DFT results

Calculations on H2O adsorbed on a full inhibitor layer of (dimethylamino)dimethyl(octyl)silane (bound by SiMe2(nOct)(NMe2) → SiC12H28N* + ½ H2; 1.3 per nm²) on pristine Cu(111) (1.48 nm² cell) with r2SCAN+rVV10 yield a shortest distance from the molecule's H to the surface's Cu of 2.73 Å and a net Bader charge of the adsorbed molecule of -0.05 e.